DFT results

r2SCAN predicts that CaVO$_{2}$ (No. 166) has an atomic volume of 11 Å³/atom.

r²SCAN+rVV10 gives LaThBi (I4/mmm) a computed bandgap of 0.0 eV.

r2SCAN predicts that LuMgBC$_{2}$ (No. 160) has a density ρ of 5.81 g cm⁻³, a decomposition energy (negative if stable) of 185 meV/atom and a cohesive energy E$_{c}$ of 5.69 eV atom⁻¹.

r²SCAN+rVV10 gives orthorhombic BiAl2SbO6 (Pcc2, #27) a density ρ of 6.22 g cm⁻³, a decomposition energy (negative if stable) of 74 meV/atom and a cohesive energy E$_{c}$ of 5.32 eV atom⁻¹.

r²SCAN+U fit to orders, Monte Carlo predicts that FeSbO4 (I41md) (transition: Néel) has a T_N (fit to magnetic configurations) of 180 K.

r²SCAN+rVV10 gives Hf$_{2}$Ta$_{3}$C$_{3}$F (No. 164) a net magnetization of 0.0 Bohr magnetons per atom.

a study of an altermagnet's splitting in HSE06 (with r²SCAN's k-mesh correction) gives NiCrO$_{4}$ (No. 63) (remark: from a coarse k-mesh) a mean AM spin splitting at the HSE06 level of 0.024 eV.

r²SCAN+U gives VP$_{2}$O$_{7}$ (No. 15) (remark: the magnetic order is undecided) a highest magnetic moment on any atom of 0.72 μB, a magnetization of 0.00 T and an energy gain of the FM state over the most stable alternative spin configuration of 0.0 meV per magnetic atom.